Computed values

When a Si atom (bonded to 3 N at 1.72 to 1.86 Å and 1 Si at 2.46 Å; 3.5 Å from the defect's centre; 0.3 Å into the amorphous Si3N4 from the interface) at interstitial H (charge +1; 0.4 Å into the Si from the interface) in a stack of Si<sub>3</sub>N<sub>4</sub>-covered Si(001) is calculated with PBEsol ΔSCF on HSE06 geometries (remark: atoms' shifts narrowly missed their lab check; one small model of the interface; the frozen core made Si's shifts 12% too large in test molecules), the ΔE<sub>B</sub>(Si 2p) relative to the same atom in the defect-free system is 0.30 eV, the Si 2p core-level shift in the initial-state approximation, with respect to the same atom in the absence of the defect is 0.32 eV and the core-hole screening contribution to the Si 2p shift with respect to the same atom in the absence of the defect is -0.02 eV. We ran r²SCAN ΔSCF on F on O's site next to Hf on La's site in hexagonal La2O3 in P-3m1 (charge +2, on the O site with 6 La at 2.73 Å, atom: O with 1 Hf at 2.20 Å, 4 La at 2.60 to 2.80 Å and 2 O at 2.72 to 2.80 Å, 2.2 Å from the defect) (remark: such values missed their lab check) and found that its O 1s BE shift referenced to the same crystallographic site in the pristine host is 0.45 eV, its O 1s core-level shift with respect to the site-averaged pristine bulk value is 0.19 eV, its initial-state term of ΔE<sub>B</sub>(O 1s) (defective minus perfect crystal, same site) is 0.34 eV and its final-state relaxation contribution to the O 1s BE shift from the perfect-lattice value at the same site is 0.11 eV.